Computed values

Within rev-vdW-DF2, CH2NH(ads) → CH2(ads) + NH(ads) on NiSi2(111) with Si termination is found to have a C-N bond length in the transition state (breaking bond) of 2.26 Å, a magnitude of the imaginary vibrational wavenumber at the saddle point, slab kept rigid of 182 cm⁻¹, a net Bader charge on the adsorbate in the activated complex of -1.69 e and a ZPE correction to Ea,fwd of -0.10 eV. Within r²SCAN on r²SCAN+rVV10 geometries, 2H-MoSe2 (P63/mmc) substitutionally doped with tantalum to 5.0×10²⁰ cm⁻³ (3.12% of the molybdenum sites) (non-SOC calculation, bulk layered phase, ordered array of charge-neutral dopants, undoped lattice constants from r2SCAN+rVV10) (remark: not checked against measurements) is found to have an energy of the conduction valley at 0.25 of the way from K to H relative to the band edge (undoped host) of 0.179 eV, a change on doping in the energy of the conduction valley at 0.25 of the way from K to H relative to the band edge of 0.001 eV, a depth of the valence valley at K below the valence band edge (undoped host) of 0.323 eV and a change on doping in the depth of the valence valley at K below the valence band edge of -0.061 eV. SiI3 adsorbed on Si-terminated ZrSi2(021) (axes c < a < b) was studied in rev-vdW-DF2 (remark: this method missed its lab check; some starts fell apart, so it may be short-lived), where its formation energy w.r.t. HI(g) + SiH4(g) + H2(g) equals -3.58 eV. the reaction COOH* → CO* + OH* on Si-terminated TaSi2(10-12) was studied in harmonic transition-state theory on RPBE//rev-vdW-DF2 (remark: the surface itself rearranges), where its log10(kf/s⁻¹) at 200 °C equals 2.4, its log10(kf/s⁻¹) at 300 °C equals 4.2, its log10(kf/s⁻¹) at 400 °C equals 5.5 and its log10 of the reverse rate constant in s⁻¹ at 300 °C, per site at unit coverages equals -6.0. the Σ65 (970)[001] symmetric tilt grain boundary in bcc Mo was studied in RPBE (remark: not checked against measurements), where its work of separation into two free surfaces equals 4.18 J m⁻². Within r²SCAN-D4//ωB97X-D3(BJ), dissociative ionization of gaseous YI3 into YI2 + I⁺ + 2 e⁻ by electron impact (remark: not checked against measurements; includes a large, rough spin-orbit shift) is found to have a thermochemical reaction threshold ΔE(0 K) of 14.31 eV. An O atom (neighbours Zn at 1.97 Å (which has 4 O), In at 2.18 Å (6 O), In at 2.21 Å (5 O), In at 2.27 Å (4 O); 2.56 Å from the defect) at an O vacancy holding one H (charge 0; as H on metal; the missing O was bonded to 2 In and 1 Ga; nearest metals In at 2.0 Å, Zn at 2.2 Å, Zn at 2.6 Å, Zn at 2.7 Å and Ga at 2.9 Å) in amorphous InGaZnO4 (cooled at 270 K/ps) was studied in HSE06 on r²SCAN geometries (remark: not checked against measurements; a learned potential made the glass; it may ionize in a larger cell), where its ¹⁷O isotropic hyperfine coupling constant equals -146 MHz, its smallest-magnitude principal component of the oxygen-17 hyperfine interaction equals -132 MHz, its oxygen-17 principal hyperfine parameter A of intermediate magnitude equals -132 MHz and its principal ¹⁷O hyperfine coupling constant of largest magnitude equals -175 MHz. isolated Ir_ad on pseudomorphic Ir_2ML/Rh(111) was studied in transition-state theory on RPBE with PBEsol's prefactor (remark: not checked against measurements; functionals disagree on its spin; the added element's arrangement is assumed), where its jump rate per path along the easiest diffusion direction at 25 °C equals 1e+07 s⁻¹, its jump rate per path along the easiest diffusion direction at 100 °C equals 1.2e+08 s⁻¹, its jump rate per path along the easiest diffusion direction at 250 °C equals 2e+09 s⁻¹ and its jump rate per path along the easiest diffusion direction at 400 °C equals 9.3e+09 s⁻¹.